Calculated properties

V2Pd in P4/nmm, at 6 GPa
functional: LDA
density of states within about 0.2 eV of the Fermi level: 0.829 states/eV per atom

LaCaSi4 in I-4m2
functional: LDA
density of states within about 0.2 eV of the Fermi level: 0.382 states/eV per atom

CsWBr6 in R-3m, +4.5% biaxial strain in the (0001) plane
functional: AM05
density of states within about 0.2 eV of the Fermi level: 1.451 states/eV per atom

HfNbPd in P4/nmm, on the lattice of HfNbAg
functional: mBEEF
density of states within about 0.2 eV of the Fermi level: 0.779 states/eV per atom

CrCuTe4 in P2/m, +3% biaxial strain in the (100) plane
functional: r2SCAN
density of states within about 0.2 eV of the Fermi level: 0.287 states/eV per atom
spin polarisation near the Fermi level: -4.30 %
largest spin moment on one atom: 3.277 μB
energy relative to the unstrained cell: 12.29 meV/atom
mean in-plane stress, positive in tension: 2.325 GPa

BaMgPd2In2 in P-3m1
functional: r2SCAN
density of states within about 0.2 eV of the Fermi level: 0.530 states/eV per atom

TiCu3Al4 in P4/mmm
functional: PBEsol
density of states within about 0.2 eV of the Fermi level: 0.472 states/eV per atom
shear modulus (Hill average): 42.79 GPa
Young's modulus (Hill average): 115.1 GPa
elastic constant C11: 216.5 GPa
elastic constant C12: 49.29 GPa
elastic constant C13: 115.2 GPa

AgGaSn2 in P4/mmm
functional: SCAN+rVV10
density of states within about 0.2 eV of the Fermi level: 0.349 states/eV per atom

HgAl2PbBr4 in C2/m
functional: PBEsol
density of states within about 0.2 eV of the Fermi level: 0.156 states/eV per atom

Rh in R-3m
functional: LDA (VWN)
density of states within about 0.2 eV of the Fermi level: 1.507 states/eV per atom
mean Fermi velocity: 4.046 10⁵ m/s

TaPt2 in Immm, +1.2% shear strain between [100] and [010]
functional: HSE06
density of states within about 0.2 eV of the Fermi level: 0.419 states/eV per atom
mean Fermi velocity: 7.419 10⁵ m/s
energy relative to the unstrained cell: 1.172 meV/atom
shear stress: 1.976 GPa

Ti3Cu in Fm-3m, on the lattice of Ti3Ir
functional: PBEsol
density of states within about 0.2 eV of the Fermi level: 1.574 states/eV per atom
mean Fermi velocity: 1.961 10⁵ m/s
spin polarisation near the Fermi level: -9.00 %
largest spin moment on one atom: 0.572 μB